DFT results

* Zr2IrAs in P21/m: DFT-r2SCAN plasma frequency ωp 3.33 eV, Fermi-surface rms average of vF 3.79 ×10⁵ m/s, resistivity–mean free path product (ρλ) 18.4 ×10⁻¹⁶ Ω m², minimum unscreened plasma frequency 2.86 eV, largest principal plasma frequency 3.87 eV, resistivity–mean free path product along the best axis 15.3 ×10⁻¹⁶ Ω m²
* orthorhombic Ag2EuS4Si in I222: DFT-HSE06 computed direct gap Eg^dir 1.88 eV
* orthorhombic AgAu10Sr in Pmmm: DFT-r2SCAN average QTAIM atomic volume of Sr 18.9 Å³, average QTAIM atomic volume of Ag 21.5 Å³, average QTAIM atomic volume of Au 20.6 Å³
* orthorhombic GeNi2Rh in Fmmm: DFT-r2SCAN number of 4p electrons per germanium atom in filled states 2.9, centroid of the occupied Ge 4p PDOS (EF = 0) -4.81 eV
* orthorhombic AuLaS2 in Pbcm: DFT-r2SCAN incompressibility 54 GPa
* monoclinic Sb2Sr in P21/m: r2SCAN+rVV10 L* value 74, a* 0.00, yellowness (b*) -4, C* (CIELAB color) 4
* BaLa2MnS5 in I4/mcm: DFT-HSE06 computed band gap Eg 2.26 eV
* tetragonal GaMg2Zn in P4/mmm: DFT-r2SCAN intensity reflection coefficient at 450 nm 70 %, intensity reflection coefficient at 550 nm 75 %, intensity reflection coefficient at 633 nm 91 %, intensity reflection coefficient at 650 nm 91 %
* Y2GaGe in Amm2: DFT-r2SCAN Ge NQCC (absolute value) 26.8 MHz, highest Ge NQR frequency 4.45 MHz
* tetragonal FeNi6Sb in P4/mmm, 121Sb Mössbauer spectrum: DFT-r2SCAN Sb isomer shift relative to InSb 2.93 mm/s, eQV_zz(Sb) -2.51 mm/s, principal component of the electric field gradient at the antimony site 5.74 ×10²¹ V/m², EFG asymmetry parameter η at the Sb site 0.00
* tetragonal Al5Ni2Sc in I4/mmm: DFT-r2SCAN ε2^inter(3 eV) 18, ε2^inter(5 eV) 9.4
* orthorhombic CrV5 in Cmmm: DFT-r2SCAN number of 3d electrons per vanadium atom in filled states 4.0, centroid of the occupied V 3d PDOS (EF = 0) -1.46 eV, number of 3d electrons per chromium atom in filled states 5.3, centroid of the occupied Cr 3d PDOS (EF = 0) -1.54 eV